First-principles data

intermetallic Ni2RhIr2 in Cmcm, orthorhombic was studied in r2SCAN (remark: the magnetic order is undecided), where its largest atomic moment equals 0.72 μB, its magnetisation equals 0.45 T, its size of the spin polarisation at Fermi level equals 27 % and its lead of parallel spins over the best other order equals 2 meV per magnetic atom.
Within r²SCAN+rVV10, CaZrTiN3 in P3m1 is found to have a bulk modulus of 209 GPa.
SnP2O7 in P63/m was studied in G0W0 from r²SCAN (with r²SCAN's spin-orbit coupling added), where its calculated least direct gap by G0W0 with spin-orbit coupling equals 8.02 eV and its calculated excess of the least direct gap over the band gap by G0W0 with spin-orbit coupling equals 0.01 eV.
BeGa2SnP4 (beryllium gallium tin phosphide) in I-4, tetragonal (temperature: 300) was studied in Boltzmann equation in PET-MAD, on a structure that the potential relaxed and DFT didn't, where its mean lattice thermal conductivity at 300 K by the Boltzmann equation in a learned potential equals 32.20 W/(m K), its lattice thermal conductivity in its best direction at 300 K by the Boltzmann equation in a learned potential equals 34.29 W/(m K), its lattice thermal conductivity in its worst direction at 300 K by the Boltzmann equation in a learned potential equals 28.03 W/(m K), its ratio of the best direction's lattice thermal conductivity to the worst's at 300 K by the Boltzmann equation in a learned potential equals 1.22, its mean lattice thermal conductivity with one isotope of each element at 300 K by the Boltzmann equation in a learned potential equals 34.35 W/(m K) and its mean width of the phonons, as a share of their frequency, at 300 K by the Boltzmann equation in a learned potential equals 0.42 %.
The (112) facet of Bi2ZrTiO7 (bismuth zirconium titanium oxide) in P41, tetragonal was studied in r2SCAN, where its surface energy equals 0.82 J/m².
Within r2SCAN, SnV6O12 (tin vanadium oxide) in R-3, rhombohedral is found to have a bulk modulus of 222 GPa.
lanthanum niobate in P2/c, monoclinic was studied in r2SCAN, where its mean linear thermal expansion at 300 K in the full quasi-harmonic approximation by r2SCAN equals 8.2 10⁻⁶/K, its share of the positive part of the expansion at 300 K that modes with a negative Grüneisen parameter cancel, by r2SCAN equals 0.00 %, its lowest thermal expansion in any direction at 300 K by r2SCAN equals -1.8 10⁻⁶/K, its highest thermal expansion in any direction at 300 K by r2SCAN equals 15.2 10⁻⁶/K and its thermal expansion along the least expanding axis at 300 K by r2SCAN equals -1.8 10⁻⁶/K. In the lab, LaNbO4 (monoclinic fergusonite-type, C2/c) shows a linear thermal expansion coefficient of 14 10⁻⁶/K (average below the monoclinic-tetragonal transition).
Within r²SCAN+D4, LuBiAlTe3 (lutetium bismuth aluminum telluride) in P-3m1, trigonal is found to have a shear modulus of 13 GPa and a Young's modulus of 32 GPa.
Within r²SCAN+rVV10, RbTiO10N3 in P21, monoclinic is found to have a static dielectric constant of 6.2.
Cu2IrO5 (copper iridium oxide) in C2/c, monoclinic was studied in r2SCAN, where its largest atomic moment equals 0.67 μB, its magnetisation equals 0.00 T, its size of the spin polarisation at Fermi level equals 0.00 % and its lead of parallel spins over the best other order equals -36 meV per magnetic atom.
LaAlWO6 (lanthanum aluminum tungsten oxide) in P312, trigonal was studied in HSE06, where its calculated band gap equals 4.66 eV.
Within r²SCAN+rVV10, the (0001) facet of ordered MoTe1.5Se0.5 in P63/mmc, hexagonal is found to have an ionization energy of 5.11 eV.
CsAl2TaO6 (cesium aluminum tantalum oxide) in I41/a, tetragonal was studied in HSE06, where its electronic permittivity equals 2.44, its lowest optical vibration at Γ equals 19 cm⁻¹ and its highest vibration at Γ, with the longitudinal shift equals 1018 cm⁻¹.
Ti3O3N2 in Cmcm, orthorhombic was studied in HSE06, where its calculated band gap equals 2.73 eV.
Within r²SCAN+rVV10, Cd2AsI in Pmn21, orthorhombic is found to have a bulk modulus of 21 GPa.
Within r2SCAN, the (11-24) surface of θ-Ni2Si in P63/mmc (no spin) is found to have a surface energy of 2.00 J/m².
Within r²SCAN+rVV10, Sn3TeSe2 in P21/c is found to have a shear modulus of 18 GPa and a Young's modulus of 44 GPa.
The (131) surface of Fe2CoNi3Pt3 in C2 was studied in r2SCAN, where its surface energy equals 1.92 J/m².
Ti4Fe2GdNaO12 in P42mc, tetragonal was studied in r²SCAN+U (remark: the magnetic order is undecided), where its largest atomic moment equals 6.88 μB, its magnetisation equals 0.82 T and its lead of parallel spins over the best other order equals 0.0 meV per magnetic atom.
NaErO2 (sodium erbium oxide) in R-3m, rhombohedral was studied in r2SCAN, where its bulk modulus equals 96 GPa.
Within r2SCAN, Ga2Ti2O7 (gallium titanium oxide) in I4/m, tetragonal is found to have a volume of 11.3 Å³ per atom.
Within r2SCAN, TaLuPbBaO6 in R3, rhombohedral is found to have a magnetic moment of 0.00 μB per atom.
Within r2SCAN, ordered Mg0.25Cd0.75Se in P-43m, cubic is found to have a density of 4.99 g/cm³, an energy above competing phases of 3 meV/atom and a cohesive energy of 2.82 eV/atom.
Sr2HfTaO6 (strontium hafnium tantalum oxide) in P21/c, monoclinic was studied in r²SCAN+rVV10, where its magnetic moment equals 0.00 μB per atom.
Within r2SCAN, the (130) facet of V4CrC4 (vanadium chromium carbide) in I4/m, tetragonal is found to have a work function of 4.20 eV.
Ba2WO5 (barium tungsten oxide) in P4mm, tetragonal was studied in r2SCAN, where its volume equals 17.8 Å³ per atom.
LiHoS2 (lithium holmium sulfide) in P-421m, tetragonal was studied in a thermal average over PBEsol's bands (fitted to HSE06's), where its electrons' conductivity mass on HSE06's bands equals 0.527 mₑ.
Within r2SCAN, Mn2Ge (manganese germanide) in P63/mmc, hexagonal is found to have a calculated band gap of 0.00 eV.
Within Boltzmann equation in PET-OMat, on a structure that the potential relaxed and DFT didn't, VBaB2O6 in R-3, rhombohedral (temperature: 300, grain: 50) is found to have a mean lattice thermal conductivity at 300 K by the Boltzmann equation in a learned potential of 2.49 W/(m K), a lattice thermal conductivity in its best direction at 300 K by the Boltzmann equation in a learned potential of 2.94 W/(m K), a lattice thermal conductivity in its worst direction at 300 K by the Boltzmann equation in a learned potential of 1.60 W/(m K), a ratio of the best direction's lattice thermal conductivity to the worst's at 300 K by the Boltzmann equation in a learned potential of 1.83, a mean lattice thermal conductivity with one isotope of each element at 300 K by the Boltzmann equation in a learned potential of 2.51 W/(m K) and a mean width of the phonons, as a share of their frequency, at 300 K by the Boltzmann equation in a learned potential of 4.49 %.
Nb2RuS6 (niobium ruthenium sulfide) in Cm, monoclinic was studied in r2SCAN, where its bulk modulus equals 38 GPa.
Within r2SCAN, Y3CN in Imm2, orthorhombic is found to have a density of 5.05 g/cm³, an energy above competing phases of 60 meV/atom, a cohesive energy of 5.93 eV/atom and a states at Fermi level of 0.34 per eV per atom.
HgSiF6 in Fm-3m was studied in r2SCAN, where its density equals 4.52 g/cm³, its energy above competing phases equals 50 meV/atom and its cohesive energy equals 3.96 eV/atom.